Calculated properties

We ran GGA-PBEsol on TiSi2O6 in C2 (keeping the SnSi2O6 lattice) and found that its nearest-neighbor distance averaged over all atoms is 1.642 angstrom and its mean bond length between the Ti site and its 4 nearest neighbours is 1.802 angstrom.
When Pb5STe4 in I4/mmm is calculated with GGA-PBEsol (remark: doubtful: the gap is so narrow that the bands may be inverted), the electron band mass is 0.16 m₀.
When Rb2K3Cl5 in C2/m is calculated with SevenNet-0 (machine-learned potential), the volume is 30 Å³ per atom.
We ran PET-MAD-S 1.6 (machine-learned potential) on InBN2 in P-4m2 (uniaxially strained by +1% along [110]) (remark: without LO-TO splitting) and found that its maximum zone-center phonon frequency (no LO-TO splitting) is 900 cm⁻¹.
When cesium auride (CsAu) in Pm-3m is calculated with r²SCAN, the mh* (harmonic average over directions) is 0.140 m₀.
We ran GFN1-xTB (tight binding) on SnSi3 in R3m (uniaxially strained by +3% along [0001]) and found that its volume is 24 Å³ per atom.
We ran GFN1-xTB (tight binding) on Pb3ZnTe4 in R-3m and found that its bulk elastic modulus is 78 GPa.
We ran r2SCAN+rVV10 on Ga5AlN6 in P3m1 and found that its VRH shear modulus G is 116.3 GPa, its aggregate Young's modulus Y (VRH) is 292.9 GPa, its second-order elastic constant C11 is 372.8 GPa, its second-order elastic constant C12 is 137.9 GPa and its second-order elastic constant C13 is 99.66 GPa.
When Pt3CoSi4 in P21/m (+3% biaxial strain in the (010) plane, other dimensions held) is calculated with LDA, the density of electronic states g(E) within roughly 0.4 eV on either side of the Fermi level is 0.281 states/eV per atom, the strain energy Es is 33.27 meV/atom and the mean biaxial stress (tension positive) is 11.68 GPa.
We ran PET-OMat-S+D3(BJ) (machine-learned potential) on BiNbI8 in C2/m and found that its heat of formation is -0.7 eV per atom.
We ran PBE+D3(BJ) on nevskite (BiSe) in P-3m1 (-0.5% biaxial strain in the (0001) plane) and found that its strain energy Es is 0.368 meV/atom and its mean biaxial stress (tension positive) is -0.394 GPa.
When TiNi5 in F-43m is calculated with MACE-MPA-0 (machine-learned potential), the bulk elastic modulus is 193 GPa.